compound & symmetry & system & theory & remark & result \\
\hline
beta-Ga$_2$O$_3$ & No. 12 & substitutional Be impurity at the Ga site next to a substitutional S impurity at the O site, charge-state-specific ground-state geometry & DFT (r2SCAN) & not checked against measurements & relaxation volume at charge +1, Fermi level at the top of the valence band 1.5 Å3; defect relaxation volume in charge state +1 at E$_F$ = E$_{CBM}$ 8.7 Å3; dE_f/dε_∥ ((001) biaxial strain, tension positive, charge state +1, E$_F$ = E$_{VBM}$) 77 meV/%; dE^f/dε under [100] uniaxial tension, charge state +1, E$_F$ = E$_V$ 69 meV/% \\
bare Co(0001) & - & Cl atom (bonded to 3 Co of the surface) of the adsorbed product of the step AlCl3 → AlCl2* + Cl*, coverage 1.19 per nm² & r2SCAN ΔSCF on r2SCAN+rVV10 geometries & not checked against measurements; the product may have lower forms & Cl 2p3/2 binding energy shift relative to Cl bonded to Al in gas-phase AlCl$_3$ (work function of the adsorbate-free surface added) -2.78 eV; Cl 2p3/2 BE shift, initial-state part (adsorbate-free surface WF added, reference: Cl bonded to Al in gas-phase AlCl$_3$) 0.62 eV; Cl 2p3/2 BE shift due to final-state effects, referenced to Cl bound to Al in AlCl$_3$ vapor (WF of the adsorbate-free surface added to the BE) -3.40 eV \\
amorphous In-Ga-Zn oxide (In:Ga:Zn = 2:1:3) & - & Zn atom (bonded to 3 O; 3.68 Å from the defect) at an O vacancy holding one H (charge -1; as H on metal; the missing O was bonded to 3 In and 1 Zn; nearest metals In at 2.0 Å, In at 2.1 Å, Zn at 2.4 Å, Zn at 3.2 Å and Zn at 3.2 Å) & DFT (r2SCAN) & not checked against measurements; a learned potential made the glass; it may ionize in a larger cell; metals trap two of the electrons, and in HSE06 such forms are almost never as stable as charge +1; includes a lasting rearrangement of the glass; without the cell's charged background, about 0.2 eV higher per unit of positive charge; with the core hole its sign may differ & initial-state Zn 1s binding energy relative to the average for zinc in the defect-free film 0.23 eV; ΔE$_B$(Zn 1s, initial state) with respect to the same site in the defect-free cell -0.77 eV \\
gaseous HfCp2 & - & name: bis(cyclopentadienyl)hafnium & G0W0@ωB97X-D3(BJ)//ωB97X-D3(BJ) & not checked against measurements; a ground state's spin is unsure & BE of occupied level 13 (levels counted from the highest, degeneracies grouped) 22.4 eV; BE of occupied level 14 (levels counted from the highest, degeneracies grouped) 26.7 eV; BE of occupied level 15 (levels counted from the highest, degeneracies grouped) 38.2 eV; BE of occupied level 16 (levels counted from the highest, degeneracies grouped) 39.0 eV \\
SiN:H (Si-rich, amorphous, H content 13 at.%, model Si$_{52}$N$_{56}$H$_{16}$) & - & one Ar atom, lowest-energy solute site in one amorphous cell, centred 2.39 Å from the nearest atom of the solute-free host, minimum solute–host separation r(Ar–H) = 2.58 Å & PBE0-D3(BJ) on r2SCAN+rVV10 geometries & not checked against measurements; the glass is a bond-switching model & gas insertion energy E$_{ins}$ (w.r.t. the free gas, negative for binding) -0.09 eV \\
wurtzite ZnO & P63mc & N on O's site next to interstitial Li, in its lowest form at each charge & DD-r2SCAN & not checked against measurements & lowest principal value of the elastic dipole tensor for q = +1, E$_F$ = E$_{VBM}$ (positive = expansive) 4.5 eV; intermediate principal value of the elastic dipole tensor (positive = expansive) for charge state +1, Fermi level at the VBM 8.6 eV; highest principal component of the elastic dipole tensor, P$_{max}$ (charge state +1, Fermi level at the valence band maximum, positive for expansion of the host) 8.7 eV \\
GaN with SiO$_2$ films on its polar faces & - & N atom (bonded to 3 Ga at 1.87 to 1.94 Å and 1 Ge at 2.03 Å; bonded to the added Ge; 1.6 Å into the GaN from the interface at the Ga face (0001) of GaN) at a Ga dangling bond (backed by three N) with Ge in place of the Ga (charge 0; 0.4 Å into the GaN from the interface at the Ga face (0001) of GaN) in a stack & PBEsol ΔSCF on HSE06 geometries & atoms' shifts narrowly missed their lab check; one small model of the interface & ΔE$_B$(N 1s) with respect to the mean E$_B$ inside the GaN without the defect -0.55 eV; initial-state part of ΔE$_B$(N 1s) w.r.t. the mean E$_B$ of interior sites in GaN with the defect absent -0.58 eV; screening part of ΔBE(N 1s) vs. avg. BE inside defect-free GaN 0.03 eV \\
subsurface Cl_i at the N-terminated ε-TaN(10$\bar{1}$1) surface & - & 1.2 Cl/nm², most stable site at a depth of 2.15–4.3 Å & BEEF-vdW on rescaled rev-vdW-DF2 geometries & the same calculation in rev-vdW-DF2 missed its lab check on pure metals; metastable, as a structure with a displaced host atom lies lower & Cl absorption energy relative to gas-phase HCl − ½ H$_2$ (negative = exothermic) 7.47 eV; energy relative to the Cl adatom 9.84 eV \\
amorphous InGaZnO$_4$ with 6.9 OH/nm² & - & band of the O-H stretch of hydrogen-bonded OH bonded to Mo (one mode per cell) at the reacting site after the step O-MoO2Cl* + H2O → O-MoO2(OH)* + HCl (earlier: MoO2Cl2 binds at O-H and loses Cl as HCl), 1.2 nm² surface cell & r2SCAN+rVV10 & one small patch, and a learned potential made the glass; the product may have lower forms & mean bond distance of the stretching bonds 1.079 Å; Cartesian interatomic force constant along the bond 12.2 eV/Å²; hydrogen-bonded H···O separation 1.37 Å \\
ZrSi2 & Cmcm & (010) surface, C49 structure, axes c < a < b, 22.3 Å slab, relaxed in the 1×1 cell, a cut that shares one atomic plane's atoms between the two sides, with Si outermost on both sides, for the Si atom 2.30 Å below the outermost atom & DFT (r2SCAN) & - & outward displacement from the ideal bulk position -0.07 Å; lateral displacement relative to the bulk-terminated position 0.00 Å; q$_{Bader}$ -1.08 e; minimum Si-Si distance 2.297 Å \\
Sn_3 cluster on the bare TiSi$_2$(001) surface of the C54 phase & - & not reacted with the substrate & r2SCAN+rVV10 & this method missed its lab check; rests on an intact structure that is metastable against reacting with the surface; the thin slab distorts; the surface is metastable, as it has a lower form & energy change on going from the flat-lying to the heaped or upright form 2.50 eV \\
ScAl$_3$ & No. 221 & unsupported 3.07-nm-thick nanosheet with (111) faces, made, slab of 13 atomic layers, ordered O adlayer (3.5 atoms/nm²) on the top surface & DFT (r2SCAN) & - & density of states at the Fermi energy per conductor atom 0.314 states/(eV atom) \\
amorphous ternary oxide containing gallium and zinc in a mole ratio of 1 to 5 & - & O atom (bonded to 4 Zn; to 5 Zn without the defect; 1.88 Å from the defect) at interstitial H (charge -1; as a hydroxyl; nearest metals Zn at 2.5 Å, Zn at 2.6 Å, Zn at 2.7 Å, Zn at 2.8 Å and Zn at 2.9 Å) & HSE06 on r2SCAN geometries & such values missed their lab check; a learned potential made the glass; metals trap two of the electrons, and in HSE06 such forms are almost never as stable as charge +1; includes a lasting rearrangement of the glass & ¹⁷O C_Q 3.99 MHz \\
clean AlN(10$\bar{1}$0) surface & - & Cl atom (bonded to Si; one of 2 alike) of intact adsorbed SiHCl3, surface concentration Γ = 1.08 nm⁻² & HSE06 ΔSCF on r2SCAN+rVV10 geometries & not checked against measurements; partly dissociated, with a bond stretched by over 18%; at best metastable, as a reacted form is lower & Cl 2p3/2 core-level shift (CLS) from the line of Cl bound to Si in gas-phase SiHCl$_3$ -1.81 eV \\
a Ge dangling bond (backed by two Si and one Ge) near the interface of SiO2 on relaxed Si0.5Ge0.5(001) & - & 1.4 Å into the Si0.5Ge0.5 from interface 1, total charge 0, reaction: Ge-H + H2O → Ge-OH + H2 & HISS & one path at one site in one model; not checked against measurements & forward reaction barrier 1.91 eV; reverse reaction barrier 1.37 eV; ΔE = E$_{final}$ − E$_{initial}$ 0.54 eV \\
SiC & F-43m & interstitial B at the Si core of the 90° Shockley partial, Burgers vector 1/6⟨112⟩, line along ⟨110⟩, glide plane (111), core structure: glide set, with the double-period reconstruction, one defect per 12.3 Å of line & DFT (r2SCAN) & this method missed its lab check in Si & defect–dislocation interaction energy at E$_F$ = E$_g$/2 above the VBM, attraction counted as positive, charge +1 at the core and +3 in bulk 2.98 eV; defect–dislocation binding energy for q = +3, positive for attraction 1.38 eV; defect–dislocation binding energy for q = +2, positive for attraction 2.27 eV; defect–dislocation binding energy for q = +1, positive for attraction 3.35 eV \\